DFT results

HfTaMn2Ir2Al2 (space group P-4m2) by r²SCAN => distance between the nearest iridium and aluminum atoms 2.68 angstrom, distance between the nearest manganese and aluminum atoms 2.68 angstrom, distance between the nearest tantalum and iridium atoms 2.68 angstrom, distance between the nearest tantalum and manganese atoms 2.68 angstrom, distance between the nearest hafnium and manganese atoms 2.73 angstrom